DFT results

HSE06-D3(BJ) on r²SCAN+rVV10 geometries predicts that a PtSe2 monolayer on a polar single-layer CuBiP2S6 substrate (√3×√3 on 1×1 cells, rotated by 30°, the polar layer strained to fit, the polar layer's dipole towards PtSe2, which lies on its side with the Cu) (remark: not checked against measurements) has a vacuum-to-vacuum electrostatic potential step (top minus bottom) of 0.312 V.
HSE06-D3(BJ) on r²SCAN+rVV10 geometries predicts that a heterostructure of monolayer WS2 on polar monolayer α-In2Se3 (√7×√7 on 2×2 cells, rotated by 19°, the polar layer strained to fit, the polar layer's dipole towards WS2, which lies on its fourfold side) (remark: not checked against measurements) has a vacuum-to-vacuum electrostatic potential step (top minus bottom) of 1.331 V.
HSE06-D3(BJ) on r²SCAN+rVV10 geometries gives 1L AlTe (GaSe type) on polar 1L In2S3 (α-In2Se3 type) (1×1 on 1×1 cells, the polar layer strained to fit, the polar layer's dipole towards GaSe-type AlTe, which lies on its fourfold side) (remark: not checked against measurements) a vacuum-to-vacuum electrostatic potential step (top minus bottom) of 1.676 V.